Calculated properties

- the reaction RuF5* + AlH3* → AlH3F* + RuF4* on Al/Ru-terminated RuAl(110): optB88-vdW//rev-vdW-DF2 (remark: this method puts whole depositions too far uphill) reaction energy relative to isolated adsorbed species, without coadsorbate interactions -1.63 eV
- RhCl(CO)2* → RhCl(CO)* + CO* on Rh(100): rev-vdW-DF2 (remark: this method puts whole depositions too far uphill) reaction energy relative to isolated adsorbed species, without coadsorbate interactions -0.35 eV
- breakdown of CHCHC already adsorbed on Al-terminated NiAl(100) into C2H2* and adsorbed C: rev-vdW-DF2 (remark: not checked against measurements) reaction energy relative to isolated adsorbed species, without coadsorbate interactions -0.84 eV
- reaction (Cp)* → cyclo[CCHCHCHCH]* + H* on Si/Ti-terminated C54-TiSi2(131) (axes a < b < c): r2SCAN+rVV10//rev-vdW-DF2 (remark: not checked against measurements) reaction energy relative to isolated adsorbed species, without coadsorbate interactions 0.13 eV
- decomposition of surface-bound CH3CH2I to surface-bound CH3CHI and H on Ir(111) with 4.8 coadsorbed I atoms per nm², periodic surface cell of 1.03 square nanometres: r2SCAN+rVV10//rev-vdW-DF2 (remark: not checked against measurements; an adsorbed state may be short-lived) reaction energy relative to isolated adsorbed species, without coadsorbate interactions 0.11 eV
- reaction Cu(hfac)(cod)* → Cu(cyclo[CCH2CH2CHCHCH2CH2CH])(hfac)* + H* on Al/Cu-terminated θ-CuAl2(101), cod: 1,5-cyclooctadiene, hfac: hexafluoroacetylacetonate: RPBE//rev-vdW-DF2 (remark: this method puts whole depositions too far uphill) reaction energy relative to isolated adsorbed species, without coadsorbate interactions 0.57 eV
- CH2OH* → CH2* + OH* on Co/Si-terminated CoSi2(110): rev-vdW-DF2 (remark: not checked against measurements) reaction energy relative to isolated adsorbed species, without coadsorbate interactions -1.44 eV
- dried amorphous SiO2, with strained, exposed Si and 1.4 free OH per nm², reaction O-H* + WF6 → O-WF5* + HF (first ligand exchange), computational cell spanning 1.45 nm^2: rev-vdW-DF2//r2SCAN+rVV10 (remark: not checked against measurements; one patch of a glass that a learned potential made) ΔE_rxn (separated reactants → separated products) -0.18 eV, reaction energy from isolated reactants to adsorbed products (before desorption) -0.63 eV, energy of desorption of the volatile reaction product 0.45 eV
- the reaction Si3H8* → SiH3SiHSiH3* + H* on Si-terminated tetragonal MoSi2(112) precovered with 4.0 N(CH3)2 per nm², 1.24 nm² cell: RPBE//rev-vdW-DF2 (remark: not checked against measurements) reaction energy relative to isolated adsorbed species, without coadsorbate interactions 1.03 eV
- surface reaction CH3CC_ads → CH2CC_ads + H_ads on HfN(100), Hf/N termination: r2SCAN+rVV10//rev-vdW-DF2 (remark: not checked against measurements) reaction energy relative to isolated adsorbed species, without coadsorbate interactions -0.36 eV
- elementary step CH3CH2I* → CH3CHI* + H* on CH2CHCH2-covered Ru(0001) with 2.9 preadsorbed CH2CHCH2 per nm², periodic surface cell of 1.02 square nanometres: optB88-vdW//rev-vdW-DF2 (remark: not checked against measurements; an adsorbed state may be short-lived) reaction energy relative to isolated adsorbed species, without coadsorbate interactions 0.45 eV